Computed values

the reaction Cu(iPr-amd)* → Cu(CH3CH(CH3)NC(CH3)NC(CH3)CH3)* + H* on Al/Cu-terminated θ-CuAl2(101), iPr-amd: N,N'-diisopropylacetamidinate / RPBE//rev-vdW-DF2 / activation barrier from the adsorbed reactant: 1.47 eV / energy of the transition state relative to the gas-phase reactant: -1.19 eV
CH₃CH₂CH₂C* → CH₃CH₂CHC* + H* on the Si/Ti-terminated C54-TiSi₂(131) surface (lattice parameters a < b < c) / RPBE//rev-vdW-DF2 / activation barrier from the adsorbed reactant: 0.56 eV
the reaction Ir(MeCp)(cod)* → Ir(cyclo[CCH2CH2CHCHCH2CH2CH])(MeCp)* + H* on Ir(100), cod: 1,5-cyclooctadiene / RPBE//rev-vdW-DF2 / activation barrier from the adsorbed reactant: 0.94 eV / energy of the transition state relative to the gas-phase reactant: 1.04 eV
reaction Mo(CH2CHCH2)Cp(CO)2* → MoCp(CO)2* + CH2CHCH2* on Mo(321) precovered with 10.8 H per nm², supercell area of 1.67 nm² / r2SCAN+rVV10//rev-vdW-DF2 (remark: the same calculation in rev-vdW-DF2 missed its lab check on clean surfaces' barriers; an adsorbate's ring lies on the surface, and has nearly left its metal) / activation barrier from the adsorbed reactant: 0.74 eV